First-principles data

formula, case, functional, remark, net Bader charge of the adsorbate [e], ΔWF on adsorption [eV], highest harmonic vibrational frequency of the adsorbate [1/cm]
Rh(C2H4)2(acac) adsorbed on Rh(111) precovered with 10.2 Si per nm², "1.57 nm² cell, acac: acetylacetonate", rev-vdW-DF2, the surface itself rearranges; a bond is so stretched that an adsorbate may be little more than its pieces; an adsorbed state may be short-lived, -2.31, -0.80, 3125